First-principles data

PBEsol predicts that wurtzite ZnO:Ge with 2.08% cation-site substitution and 2.08% of cation sites vacant for charge compensation (zero stress, single Zn$_{46}$GeO$_{48}$ SQS, homogeneous polarization switching via the nonpolar h-BN-like phase) (remark: not checked against measurements) has a ferroelectric switching barrier of 105.2 meV per formula unit, an energy offset of the reversed-polarization state from the starting state, without dopant migration of 0.0 meV per formula unit and a half of the polarisation reversal 2P_s along the c-axis of 85.2 μC/cm2. PBEsol (partly with r²SCAN force constants) + T-matrix and Boltzmann transport gives C on In's site in zinc-blende InP [F-43m] (charge -1, C relaxed off the site, no free-carrier scattering, 1e20 defects/cm³, 300 K, relaxation-time approximation) (remark: the same calculation in r2SCAN missed its lab check on dopants that give free carriers; the defect's scattering is probably a little low; rough, as its electronic state depends on the k-points; the force constants are rough) a vibrational frequency below which modes carry 50% of the phonon heat flux of 0.84 THz and a Λ$_{ph}$ at 50% cumulative κ$_{ph}$ of 600 nm. HISS predicts that substitutional Ni on the Y site in C-type yttrium oxide (6-fold O-coordinated Y site, mean distance 2.28 Å, total magnetic moment 1 μB for q = -2 and 0 μB for q = -3, metastable configuration for q = -2) (remark: it has rearranged away from the named sites) has a mass-weighted lattice relaxation ΔQ between the -2 and -3 charge states of 4.09 amu^½ Å and a max. atomic displacement, -2/-3 of 0.48 Å. r²SCAN ΔSCF on r²SCAN+rVV10 geometries gives a Si atom (bonded to F and 3 C) of intact adsorbed SiMe3F on clean (110) surface of molybdenum (surface concentration Γ = 0.89 nm⁻²) (remark: not checked against measurements; at best metastable, as a reacted form is lower; the hole is probably overscreened in this small cell) a core-level Si 2p3/2 binding-energy shift (relative to Si bonded to F and 3 C in gaseous SiMe3F, after adding the adsorbate-free surface's work function) of -0.40 eV and a final-state (screening) part of the Si 2p3/2 shift (relative to Si bonded to F and 3 C in gaseous SiMe3F, after adding the adsorbate-free surface's work function) of -1.77 eV. PBEsol on HSE06 geometries gives the complex formed by substitutional Mg on the Zr site and substitutional Ta on the Zr site in monoclinic zirconia (charge 0, spin 1/2, about C1 symmetry, nucleus: O with 3 Zr at 2.06 to 2.22 Å, 2.64 Å from the atom with the most spin) (remark: this charge is never the stable one) an isotropic ¹⁷O HFCC of -10.3 MHz, an anisotropic ¹⁷O hyperfine coupling constant b (A∥ = a + 2b) of -15.4 MHz, a ¹⁷O NQCC of -1.77 MHz and a Voronoi spin population of the atom of 0.099 electrons. r²SCAN+rVV10 on r²SCAN geometries predicts that the recoil ejection of Si from the surface of bare β-Si3N4(10-10) (Si atom 0.08 Å below the topmost atom, with 3 Si-N bonds to the surface, recoil along the outward surface normal, 1.32 nm² cell, 0 K) (remark: not checked against measurements) has an unrelaxed binding energy of Si (cost of removal as a neutral atom, all atoms fixed) of 13.63 eV. HSE06 gives Pt on Al's site in alpha-Al2O3 [R-3c] (charge +2, spin 1/2, about C1 symmetry, nucleus: Al with 6 O at 1.84 to 1.97 Å, 3.35 Å from the atom with the most spin) a ²⁷Al nuclear quadrupole coupling constant (NQCC) of -1.96 MHz, an EFG asymmetry (V$_{xx}$ − V$_{yy}$)/V$_{zz}$ of 0.37, a Voronoi spin population of the atom of -0.003 electrons, a net s-electron spin within the atom's projector augmented-wave sphere of -0.001 electrons, an integrated p spin density inside the atomic PAW sphere of -0.002 electrons and a d-orbital spin population in the atom's PAW sphere of -0.001 electrons. harmonic transition-state theory on r²SCAN+rVV10//rev-vdW-DF2 predicts that CH$_{3}$* → CH$_{2}$* + H* over Ni/Si-terminated NiSi(111) already carrying 5.2 CH$_{3}$/nm² (slab area 1.16 × 10⁻¹⁴ cm² per cell) (remark: the same calculation in rev-vdW-DF2 missed its lab check on clean surfaces' barriers; the layer rearranges into a higher form than its reference, and a lower one may exist) has a 300 °C reverse rate constant per site at unit coverages, log10(k/s⁻¹) of 8.7. r²SCAN ΔSCF on r²SCAN+rVV10 geometries predicts that a surface Hf atom (bonded to 4 O and 2 F, and to F of the adsorbate; 3.2 Å below the adsorbate-free surface's top heavy atom) beside intact adsorbed SiF4 on amorphous HfO$_{2}$ with 6.7 F atoms/nm² (surface concentration Γ = 0.84 nm⁻²) (remark: its lab check passed, but had no case like this; one small patch, and a learned potential made the glass; the surface is metastable, as it has a lower form; its calibration, in a metal, may not carry over; a bond of the surface opens; less sure for a transition metal in a compound) has an E$_{B}$(Hf 4f7/2) (adsorbate-free surface E$_{vac}$ = 0, calibrated to one experimental line) of 22.90 eV. HISS predicts that an O vacancy with added H and F near the interface of Al2O3 on GaN(0001) (a-Al$_{2}$O$_{3}$/GaN(0001) Ga-face, interface 1, 0.8 Å into the a-Al$_{2}$O$_{3}$) (remark: one site in one model; not checked against measurements) has a binding energy (positive if bound) relative to free H and F atoms, charge +1 before and after of 7.47 eV, a binding energy (positive if bound) relative to free H and F atoms, charge 0 before and after of 7.89 eV and a binding energy (positive if bound) relative to a free H atom and a free F atom (Fermi level at the CBM of GaN) of 7.89 eV. harmonic transition-state theory on rev-vdW-DF2 predicts that the reaction Ru(CH2CHCHCH2)(PhEt)* → Ru(CH2CHCHCH)(PhEt)* + H* on Ru(10-11) (PhEt: ethylbenzene) (remark: this method missed its lab check on barriers; an adsorbate's ring lies on the surface, and has nearly left its metal) has a lg(k$_{fwd}$/s⁻¹) at 200 °C of 10.6, a lg(k$_{fwd}$/s⁻¹) at 300 °C of 11.0 and a lg(k$_{fwd}$/s⁻¹) at 400 °C of 11.3. LDA on r²SCAN+rVV10 geometries gives a short-circuited W(110)/HfO$_{2}$(001)/W(110) capacitor with a polar Pca2_1 film (8 cation planes thick, bcc W strained to fit the film, abrupt single-domain model, polarization counted from cubic fluorite, with 1/2 O removed for each outermost cation at its top interface, polarized away from the top interface) (remark: not checked against measurements; includes any change in the interface's reconstruction) a formation energy of the O-deficient interface from the stoichiometric one, referenced to O$_{2}$ at 0 K without correction of 4.67 eV per O removed. r²SCAN ΔSCF on r²SCAN+rVV10 geometries predicts that a C atom (in C8H24N4Ta; bonded to 3 H and N; one of 8 alike) of the adsorbed product of the step Ta(NMe2)5 → Ta(NMe2)4* + NMe2* on bare Cu(111) (coverage 1.14 per nm²) (remark: its lab check passed, but had no case like this; the product may have lower forms; the hole is probably overscreened in this small cell) has a C 1s core-level binding energy relative to E$_{F}$ (calibrated against one experimental peak) of 286.27 eV. r²SCAN predicts that Re on Hf's site in HfSiO4 [I41/amd] has a Bader charge of the Re atom in charge state +3 of 3.10 e, a Bader charge of the Re atom in charge state +2 of 2.91 e, a Bader charge of the Re atom in charge state +1 of 2.68 e, a Bader charge of the Re atom in charge state 0 of 2.37 e, a Bader charge of the Re atom in charge state -1 of 1.97 e and a Bader charge of the Re atom in charge state -2 of 1.29 e. HSE06 on r²SCAN geometries gives an O atom (bonded to 1 In and 3 Zn; 3.80 Å from the defect) at an O vacancy (charge 0; the missing O was bonded to 2 In and 1 Zn; nearest metals In at 2.0 Å, In at 2.1 Å, Zn at 2.6 Å, Zn at 2.8 Å and Zn at 3.4 Å) in amorphous In-Zn-O with In:Zn = 1:3 (remark: such values missed their lab check; a learned potential made the glass; it may ionize in a larger cell) a nuclear quadrupole coupling constant C_Q of ¹⁷O of 2.98 MHz. r²SCAN on r²SCAN+rVV10 geometries predicts that a Cl atom (bonded to Hf; one of 2 alike) of intact adsorbed HfCl4 on clean Si$_{0.5}$Ge$_{0.5}$(100)-p(2×2) with buckled dimers (surface concentration Γ = 0.82 nm⁻²) (remark: one random arrangement of the alloy) has a ground-state q$_{Bader}$(Cl) of -0.57 e.